Simulation summary

compound; system; functional; remark; Si–O distance (attacked atom to leaving atom) [Å]; r(Si_attacked–O_molecule) [Å]; O(molecule)–H(transferred) distance [Å]; interatomic distance between the departing O and the migrating H [Å]
SiO2 in the amorphous state; reaction Si-O + CH3OH → Si-OCH3 + H-O of one molecule with one Si-O bond, precursor state, intact molecule beside a representative 1.61 Å bond in a 158° Si–O–Si bridge, target Si bound to 4 O, departing O to 2 Si; r2SCAN+rVV10; a learned potential made the glass; 1.60; 4.20; 0.97; 4.54